First-principles data

ordered LaCu₂Zn₀.₅Hg₁.₅ (C222, no. 21) by GGA-PBEsol -> longitudinal speed of sound in a polycrystal 3.342 km/s, transverse speed of sound in a polycrystal 1.413 km/s, elastic Debye temperature 176.3 K
orthorhombic YLaO₃, under an applied pressure of 9 GPa by PET-OMAD-S (machine-learned potential) -> volume 14 Å³/atom